Compound  Case  Method  Result
body-centered cubic tantalum metal  +2% biaxial strain in the (001) plane, other dimensions held  PBE  average distance from each atom to its closest neighbor 2.913 Å; min. Ta–1NN distance 2.913 Å; largest Ta–ligand distance in the first coordination shell 2.913 Å
WV2MoO10  two-dimensional (2D) nanosheet, +1% biaxial strain in its plane  PBE  average distance from each atom to its closest neighbor 1.719 Å; height difference Δz between the highest and lowest atoms 6.351 Å; min. W–1NN distance 1.783 Å; largest W–ligand distance in the first coordination shell 1.783 Å